Calculated properties

Crystal & Case & Method & Remark & Transition level above valence band of amorphous InGa3Zn2O8 (+3/+2) [eV] \\
\hline
interstitial Cu atom in the vicinity of the a-Al$_2$O$_3$/a-InGa$_3$Zn$_2$O$_8$ interface & 1.0 Å into the amorphous InGa3Zn2O8 from interface 2, bonded to 4 O at charge +3, bonded to 2 O at charge +1 & r2SCAN & one site in one model; the glass itself may hold the carrier; includes a wider rearrangement of the stack; the defect moves or rebonds away from this site; not converged with the cell's size & 0.16 \\